First-principles data

At the DFT-r2SCAN level, Ni5Cu2Sb in I4/mmm, No. 139 shows a formation energy of -0.02 eV per atom.
At the DFT-r2SCAN level, the Zr2VAl3(01-12) surface in R-3m, No. 166 shows a surface energy of 2.08 J/m².
According to DFT-r2SCAN, BiRhSe in P2_13, No. 198 has a formation energy of -0.47 eV per atom.
At the DFT-r2SCAN level, interstitial C in IrN2 in P21/c (remark: with the framework broken) shows a binding energy of one added C atom of -4.27 eV.
At the DFT-r2SCAN level, Al72O71N24Se in Cm, No. 8 shows a density of 3.77 g/cm³, an energy above competing phases of 83 meV/atom and a cohesive energy of 6.16 eV/atom.
At the DFT-r2SCAN level, the (310) surface of Sr3MgSi2O8 in C2/c shows an ionization potential of 6.00 eV.
According to r2SCAN+rVV10, the In3SbSe2(110) surface in I4/mmm, No. 139 has a work function of 4.24 eV.
According to DFT-r2SCAN, Ca12V7TcO32 in P1, No. 1 has a bulk modulus of 88 GPa.